Calculated properties

crystal  space group  system  theory  remark  result
SnGeO4  No. 30  neutral Ge-site vacancy (V_Ge), 24 atoms per supercell  GGA-PBEsol  -  net magnetic moment of the simulation cell (spin only) 4 μ_B; largest local magnetic moment (spin contribution) 0.473 μ_B
Sn3Si3N8  No. 6  Bi-on-Si substitution (Bi_Si) (site 2 of 3), 1 out of 6  WC  doubtful  net magnetic moment of the simulation cell (spin only) 0.500 μ_B; largest local magnetic moment (spin contribution) 0.112 μ_B
Mg2ZnO3  No. 164  Sb-on-Zn substitution (Sb_Zn), 1 out of 6  vdW-DF-C09  doubtful  net magnetic moment of the simulation cell (spin only) 0.110 μ_B; largest local magnetic moment (spin contribution) 0.022 μ_B
Li2SnN2  No. 164  neutral Sn-site vacancy (V_Sn), 45 atoms per supercell  r²SCAN  -  net magnetic moment of the simulation cell (spin only) 4 μ_B; largest local magnetic moment (spin contribution) 0.389 μ_B
InAlP2  No. 156  neutral In-site vacancy (V_In) (site 1 of 2), 32 atoms per supercell  r²SCAN  doubtful  net magnetic moment of the simulation cell (spin only) 1.063 μ_B
Al5PSbAs3  No. 1  neutral Al-site vacancy (V_Al) (next to 2 As and 2 Sb), 30 atoms per supercell  DFT-LDA  doubtful  net magnetic moment of the simulation cell (spin only) 0.000 μ_B; largest local magnetic moment (spin contribution) 0.000 μ_B
Ti2Cl3Br3  -  Ru-on-Ti substitution (Ru_Ti) in a sheet, 1 out of 8  RPBE  -  net magnetic moment of the simulation cell (spin only) 6 μ_B; largest local magnetic moment (spin contribution) 0.780 μ_B
YScSiO5  No. 5  Cl-on-O substitution (Cl_O) (site 3 of 10), 1 out of 20  GGA-PBE  -  net magnetic moment of the simulation cell (spin only) 1 μ_B; largest local magnetic moment (spin contribution) 0.488 μ_B
Ta3VO10  No. 6  N-on-O substitution (N_O) (site 10 of 10), 10% N substitution  GGA-PBE  -  net magnetic moment of the simulation cell (spin only) 1 μ_B; largest local magnetic moment (spin contribution) 0.981 μ_B
layered lithium cobalt oxide  -  neutral Co-site vacancy (V_Co), 28 atoms per supercell  GGA-PBE  -  net magnetic moment of the simulation cell (spin only) 2.998 μ_B; largest local magnetic moment (spin contribution) 0.356 μ_B
Ge2Sn3SiN8  Pm  C substituting for N (site 3 of 8), 6.25% C  GGA-PBE  -  net magnetic moment of the simulation cell (spin only) 0.999 μ_B; largest local magnetic moment (spin contribution) 0.383 μ_B
SnGeSi2O8  No. 1  B-on-Si substitution (B_Si) (site 2 of 2), 1 out of 4  DFT-LDA  -  net magnetic moment of the simulation cell (spin only) 1 μ_B; largest local magnetic moment (spin contribution) 0.284 μ_B
InGa3Al2P2As4  P1  neutral Al vacancy (site 3 of 4), 24-atom cell  PBE+D4  doubtful  net magnetic moment of the simulation cell (spin only) 0.481 μ_B; largest local magnetic moment (spin contribution) 0.068 μ_B
GeSi5N8  No. 6  B-on-Si substitution (B_Si) (site 1 of 5), 1 out of 10  GGA-PBEsol  doubtful  net magnetic moment of the simulation cell (spin only) 0.421 μ_B; largest local magnetic moment (spin contribution) 0.061 μ_B
beta-silicon nitride  No. 176  neutral N-site vacancy (V_N) (site 1 of 2), 28 atoms per supercell  GGA-PBE  doubtful  net magnetic moment of the simulation cell (spin only) 0.999 μ_B
BiSbSeTe2  -  Cd-on-Bi substitution (Cd_Bi) in a sheet, 1 out of 4  DFT-LDA  doubtful  net magnetic moment of the simulation cell (spin only) 0.021 μ_B; largest local magnetic moment (spin contribution) 0.002 μ_B